Calculated properties

## Ni2Cu10AgAu11 [P4/mmm]
r²SCAN results
ρ_calc: 14.54 g/cm^3
energy relative to competing phases: 35 meV/atom
cohesive energy of the solid: 3.72 eV/atom
DOS(EF): 0.32 per eV per atom

## Ag3Zn8GaAl4Te16 [P-4m2]
HSEsol results
calculated band-gap energy: 0.00 eV

## CaMg5Ni2O8 [I4/mmm]
r2SCAN+U+rVV10 results
site magnetic moment (max.): 1.66 μ_B
magnetisation μ0M: 0.00 T
energetic preference for ferromagnetism over the lowest-lying alternative ordering: -124 meV per magnetic atom

## IrPt3Si2 [I-42d], (001) slab
r²SCAN results
work function: 5.15 eV

## Ba3Pt2 [R-3], (0001) slab
r2SCAN+rVV10 results
work function: 2.24 eV

## Zn3CoSe4 [P-4m2]
HSE06 results
calculated band-gap energy: 2.95 eV

## Li3SeF [Pm-3m]
TDDFT on the F centre (PBE0, in an embedded cluster) results
TDDFT mean energy of the F-centre absorption band: 4.34 eV
TD-DFT energy of the lowest component of the F-centre absorption band: 4.34 eV
energy splitting ΔE of the F center's optical absorption band in TDDFT: 0.00 eV

## Ca4V2O9 [P-1]
r2SCAN+U results
ΔEf: -3.02 eV/atom

## Li2BaSnS4 [I-42m]
r2SCAN+rVV10 results
net magnetization: 0.00 Bohr magnetons per atom

## Zn2GaPN4 [Pmn2_1]
r²SCAN results
calculated smallest direct gap: 2.62 eV

## Bi2Pt2AuTe4 [C2/m]
r2SCAN+D4 results
ρ_calc: 10.65 g/cm^3
energy relative to competing phases: 44 meV/atom
DOS(EF): 0.41 per eV per atom

## ilmenite-type LiTaO3 [R-3], (0001) slab
r2SCAN+rVV10 results
ionization energy: 6.98 eV